DFT results

Calculations on a selenium substitutional on oxygen (Se(O)) in m-hafnium oxide (charge -1, spin 1/2, on the O site with 3 Hf at a mean 2.08 Å, about C1 symmetry, nucleus: Hf with 7 O at 2.04 to 2.26 Å, 6.71 Å from the atom with the most spin) with r²SCAN on HSE06 geometries yield a net spin within the atom's Voronoi cell of 0.003 electrons.